Calculated properties

[r²SCAN] K₂Ni₃S₂ (R-3m): ρ_calc = 3.22 g/cm^3, energy relative to competing phases = 313 meV per atom, cohesive energy E_c = 3.50 eV/atom, Fermi-level density of states = 0.41 per eV per atom
[GGA-PBE] cubic lanthanum cobalt manganite: ρ_calc = 7.11 g/cm^3, energy relative to competing phases = 32 meV per atom, cohesive energy E_c = 6.03 eV/atom, Fermi-level density of states = 0.25 per eV per atom
[GGA-PBE] Gd₂MgSiO₆ (P2₁/c): ρ_calc = 7.09 g/cm^3, energy relative to competing phases = 83 meV per atom, cohesive energy E_c = 6.31 eV/atom
[r2SCAN+U] CsMnF₄ (P3): ρ_calc = 3.41 g/cm^3, energy relative to competing phases = 36 meV per atom
[r²SCAN] Sr3EuO4 (Cmmm): ρ_calc = 5.87 g/cm^3, energy relative to competing phases = 17 meV per atom, cohesive energy E_c = 5.34 eV/atom, Fermi-level density of states = 0.18 per eV per atom
[r2SCAN+U] FeNbO₄ (iron(III) niobate) (I4₁md): ρ_calc = 5.28 g/cm^3, energy relative to competing phases = 31 meV per atom
[r²SCAN] IrCuBe2 (Fm-3m): ρ_calc = 11.14 g/cm^3, cohesive energy E_c = 5.07 eV/atom, Fermi-level density of states = 0.28 per eV per atom
[r²SCAN] double perovskite La₂CuIrO₆ (P2₁/c): ρ_calc = 8.32 g/cm^3, energy relative to competing phases = 22 meV per atom, cohesive energy E_c = 5.89 eV/atom, Fermi-level density of states = 0.19 per eV per atom